Simulation summary

| formula | theory | remark | result |
|---|---|---|---|
| a-Ge0.32As0.13Se0.55 | r2SCAN+rVV10 | a learned potential made the glass | harmonic heat capacity (100 K) 0.221 J/(g K); harmonic heat capacity (150 K) 0.267 J/(g K); harmonic heat capacity (200 K) 0.289 J/(g K); harmonic heat capacity (250 K) 0.302 J/(g K); harmonic heat capacity (300 K) 0.309 J/(g K); harmonic heat capacity (400 K) 0.316 J/(g K) |
| a-Si0.6B0.22Al0.18O1.8 | r2SCAN+rVV10 | a learned potential made the glass; the cells have voids | harmonic heat capacity (100 K) 0.278 J/(g K); harmonic heat capacity (150 K) 0.432 J/(g K); harmonic heat capacity (200 K) 0.563 J/(g K); harmonic heat capacity (250 K) 0.675 J/(g K); harmonic heat capacity (300 K) 0.770 J/(g K); harmonic heat capacity (400 K) 0.916 J/(g K) |
| a-Ti0.48Ta0.25Nb0.07Te0.2O2.16 | r2SCAN+rVV10 | a learned potential made the glass | harmonic heat capacity (100 K) 0.177 J/(g K); harmonic heat capacity (150 K) 0.267 J/(g K); harmonic heat capacity (200 K) 0.338 J/(g K); harmonic heat capacity (250 K) 0.392 J/(g K); harmonic heat capacity (300 K) 0.432 J/(g K); harmonic heat capacity (400 K) 0.484 J/(g K) |
| amorphous Sb53Se47 | r2SCAN+rVV10 | a learned potential made the glass | harmonic heat capacity (100 K) 0.194 J/(g K); harmonic heat capacity (150 K) 0.219 J/(g K); harmonic heat capacity (200 K) 0.230 J/(g K); harmonic heat capacity (250 K) 0.235 J/(g K); harmonic heat capacity (300 K) 0.238 J/(g K); harmonic heat capacity (400 K) 0.241 J/(g K) |
| amorphous Co0.45Fe0.29Ta0.05B0.21 alloy | r²SCAN | a learned potential made the glass | harmonic heat capacity (500 K) 0.435 J/(g K); harmonic heat capacity (600 K) 0.443 J/(g K) |
| a-Hf0.37Al0.33La0.3O1.685 | r2SCAN+rVV10 | a learned potential made the glass | harmonic heat capacity (100 K) 0.149 J/(g K); harmonic heat capacity (150 K) 0.220 J/(g K); harmonic heat capacity (200 K) 0.276 J/(g K); harmonic heat capacity (250 K) 0.318 J/(g K); harmonic heat capacity (300 K) 0.350 J/(g K); harmonic heat capacity (400 K) 0.390 J/(g K) |
| amorphous Si46Te31S23 | r2SCAN+rVV10 | a learned potential made the glass | harmonic heat capacity (500 K) 0.394 J/(g K); harmonic heat capacity (600 K) 0.401 J/(g K) |
| amorphous Mg0.45Ca0.36Zr0.19 alloy | r²SCAN | a learned potential made the glass; the alloy has partly unmixed | harmonic heat capacity (500 K) 0.574 J/(g K); harmonic heat capacity (600 K) 0.577 J/(g K) |
| a-B0.6N0.4 (ρ = 2.518 g/cm³) | r2SCAN+rVV10 | a learned potential made the glass | harmonic heat capacity (100 K) 0.147 J/(g K); harmonic heat capacity (150 K) 0.322 J/(g K); harmonic heat capacity (200 K) 0.517 J/(g K); harmonic heat capacity (250 K) 0.709 J/(g K); harmonic heat capacity (300 K) 0.885 J/(g K); harmonic heat capacity (400 K) 1.18 J/(g K) |
| a-SiBAlOxNy (Si:B:Al = 78:13:9, O:N = 29:71) | r2SCAN+rVV10 | a learned potential made the glass | harmonic heat capacity (100 K) 0.186 J/(g K); harmonic heat capacity (150 K) 0.341 J/(g K); harmonic heat capacity (200 K) 0.484 J/(g K); harmonic heat capacity (250 K) 0.610 J/(g K); harmonic heat capacity (300 K) 0.717 J/(g K); harmonic heat capacity (400 K) 0.880 J/(g K) |
| amorphous Sn47Zn30Zr23 oxide | r2SCAN+rVV10 | a learned potential made the glass | harmonic heat capacity (100 K) 0.177 J/(g K); harmonic heat capacity (150 K) 0.265 J/(g K); harmonic heat capacity (200 K) 0.333 J/(g K); harmonic heat capacity (250 K) 0.383 J/(g K); harmonic heat capacity (300 K) 0.419 J/(g K); harmonic heat capacity (400 K) 0.464 J/(g K) |
| amorphous Fe0.76Zr0.02Si0.13B0.09 alloy | r²SCAN | a learned potential made the glass | harmonic heat capacity (500 K) 0.484 J/(g K); harmonic heat capacity (600 K) 0.491 J/(g K) |
| amorphous Hf82Ta18 oxide | r2SCAN+rVV10 | a learned potential made the glass | harmonic heat capacity (100 K) 0.116 J/(g K); harmonic heat capacity (150 K) 0.171 J/(g K); harmonic heat capacity (200 K) 0.215 J/(g K); harmonic heat capacity (250 K) 0.249 J/(g K); harmonic heat capacity (300 K) 0.273 J/(g K); harmonic heat capacity (400 K) 0.305 J/(g K) |
| amorphous 65.3Al2O3-34.7BaO (mol%) | r2SCAN+rVV10 | a learned potential made the glass | harmonic heat capacity (100 K) 0.216 J/(g K); harmonic heat capacity (150 K) 0.328 J/(g K); harmonic heat capacity (200 K) 0.423 J/(g K); harmonic heat capacity (250 K) 0.501 J/(g K); harmonic heat capacity (300 K) 0.562 J/(g K); harmonic heat capacity (400 K) 0.647 J/(g K) |
| a-Zn0.57Sn0.43O1.43 | r2SCAN+rVV10 | a learned potential made the glass | harmonic heat capacity (100 K) 0.190 J/(g K); harmonic heat capacity (150 K) 0.276 J/(g K); harmonic heat capacity (200 K) 0.342 J/(g K); harmonic heat capacity (250 K) 0.390 J/(g K); harmonic heat capacity (300 K) 0.425 J/(g K); harmonic heat capacity (400 K) 0.469 J/(g K) |
| amorphous As27Ge5Se68 | r2SCAN+rVV10 | a learned potential made the glass | harmonic heat capacity (500 K) 0.315 J/(g K); harmonic heat capacity (600 K) 0.317 J/(g K) |